Task: estimate the r²SCAN result for Cr at infinite dilution in Pd₂B (space group Pnnm).
Answer: solution energy of Cr on the Pd site 0.69 eV, E_sol(Cr_Pd) at the solubility limit 1.35 eV, Cr_Pd defect relaxation volume ΔV_rel 1.0 Å³ and binding energy E_bind of the Cr–vacancy pair (Cr on the Pd sublattice) 0.27 eV